First-principles data

r2SCAN+rVV10 run on La2NiCuGe2(11-20) slab (P-6m2, #187), 4.2 Å thick film finished: γ_surf = 1.45 J m-2
r2SCAN+rVV10 run on NiIn2(010) slab (Fddd, #70), 4.7 Å thick film finished: γ_surf = 1.08 J m-2
DFT (r2SCAN) run on Rb2NaIrBr6 (P-3m1), (10-10) surface, 12.7 Å film finished: γ_surf = 0.11 J m-2
PET-MAD-S 1.6 (machine-learned potential) run on GaS(010) slab (Pnnm, #58), 9.3 Å thick film finished: γ_surf = 1.05 J m-2
MACE-MPA-0 (machine-learned potential) run on LaAgO(100) slab (P4/nmm, #129), 12.0 Å thick film finished: γ_surf = 0.66 J m-2
hybrid DFT (HSE06) run on KAg2SbSe4(100) slab (I-42m, #121), 14.0 Å thick film (remark: doubtful: the cells may differ in a second way, such as a distortion that only some of them made, so their differences needn't come from the stated change) finished: γ_surf = 0.12 J m-2
DFT (PBEsol) run on Rb2AgVSe4(100) slab (Fddd, #70), 7.4 Å thick film finished: γ_surf = 0.76 J m-2
optPBE-vdW run on Fe2Pd7 (Fmmm), (010) surface, 11.3 Å film (remark: doubtful: it includes the strain energy of another functional's geometry) finished: γ_surf = 1.53 J m-2
DFT (PBEsol) run on CdSn3Se4(110) slab (P4/mmm, #123), 5.9 Å thick film finished: γ_surf = 0.19 J m-2
HSEsol run on ZrTi2Nb2N5(110) slab (I4mm, #107), 6.5 Å thick film (remark: doubtful: it includes the strain energy of another functional's geometry) finished: γ_surf = 1.61 J m-2
DFT (r2SCAN) run on SrPtPdO6(11-20) slab (P312, #149), 5.2 Å thick film finished: γ_surf = 1.20 J m-2
WC run on Sc2TeSe(11-20) slab (P-6m2, #187), 5.8 Å thick film (remark: doubtful: it includes the strain energy of another functional's geometry) finished: γ_surf = 0.97 J m-2
DFT (PBEsol) run on Mg4IrRhGe2(11-20) slab (P-6m2, #187), 4.3 Å thick film finished: γ_surf = 1.26 J m-2
r2SCAN+rVV10 run on SrCuCrAs2(100) slab (I-4m2, #119), 6.0 Å thick film (remark: doubtful: it includes the strain energy of another functional's geometry) finished: γ_surf = 1.24 J m-2
DFT (r2SCAN) run on Mg2TaN3(100) slab (Cmc2_1, #36), 15.2 Å thick film finished: γ_surf = 1.33 J m-2
DFT (r2SCAN) run on VCu3O6 (Cmc21), (100) surface, 7.9 Å film finished: γ_surf = 0.52 J m-2